hydroxylated monoclinic HfO₂(1̄11) surface (2.3 terminal OH/nm², 2.3 bridging OH/nm²), surface Hf atom (bonded to 6 O, and to N of the adsorbate; 1.6 Å below the adsorbate-free surface's top heavy atom) beside the adsorbed product of the step (O)2Hf(NMe2)2* + H2O → (O)2Hf(NMe2)(OH)* + HNMe2 (earlier: Hf(NMe2)4 binds at O-H and loses NMe2 as HNMe2, then the grafted group loses NMe2 as HNMe2 to another O-H), θ = 0.76 nm⁻² by r²SCAN ΔSCF on r²SCAN+rVV10 geometries (remark: its lab check passed, but had no case like this; the product may have lower forms; less sure for a transition metal in a compound) -> core-level Hf 4f7/2 binding-energy shift (relative to the substrate's own line) 0.08 eV, initial-state part of the Hf 4f7/2 shift (relative to the substrate's own line) 0.08 eV, final-state (screening) part of the Hf 4f7/2 shift (relative to the substrate's own line) 0.00 eV